DFT results

DFT (PBE) predicts that SnZn4GeSi2N8 [P1] (uniaxial [100] strain of -3%, laterally clamped) has a hole mass (harmonic mean over directions) of 0.721 m_e, an energy relative to the unstrained cell of 11.75 meV/atom and a uniaxial stress, positive in tension of -10.72 GPa.
DFT (PBE) gives Sc2CdSi2O8 [P-3c1] (remark: doubtful) a hole mass (harmonic mean over directions) of 3.140 m_e.
PET-OMat-S (machine-learned potential) gives LuAgS2 [I41/amd] (remark: without LO-TO splitting) a highest zone-center phonon of 288 cm-1.
r2SCAN+rVV10 predicts that TeSe [P3221] has a lowest optical phonon at the zone centre (negative if imaginary) of 44.91 cm⁻¹.
r2SCAN meta-GGA gives TaZrHf2O8 [Amm2] a computed band gap of 0.0 eV.
DFT-LDA predicts that CrTiO2Br2 [Pmm2] (using the TiCrO2Cl2 cell parameters) has a density of states within about 0.2 eV of the Fermi level of 0.636 states/eV per atom, a spin polarisation near the Fermi level of 86.15 % and a largest spin moment on one atom of 3.062 μB.
DFT (PBEsol) predicts that CuNa2Cl3 [P-3m1] (at 6 GPa) has a computed smallest direct gap of 2.178 eV.
DFT (PBE) gives Pt4Ni4GeSi7 [Pm] (-3.6% biaxial strain in the (001) plane, other dimensions held) a mean distance to the nearest neighbour of 2.318 Å, a shortest distance from Ge to its first shell of neighbours of 2.351 Å and a longest distance from Ge to its first shell of neighbours of 2.625 Å.
DFT (PBEsol) gives a 2D sheet of SnSe2 a mean in-plane Young's modulus of the sheet of 60.73 N/m.
PBE+D3(BJ) predicts that GaIn3Te2Se2 [P3m1] (-3% [1-100] uniaxial strain) has an energy relative to the unstrained cell of 4.724 meV/atom and a uniaxial stress, positive in tension of -1.633 GPa.
MACE-MPA-0 (machine-learned potential) gives SiZr2TiO8 [P-4m2] a formation energy of -2.9 eV/atom.
DFT (PBEsol) gives Zr2PbBaO6 [Amm2] a lattice constant a of 8.317 Å, a lattice constant b of 5.882 Å, a lattice constant c of 5.954 Å, a density of 7.103 g/cm³ and a mean distance to the nearest neighbour of 2.160 Å.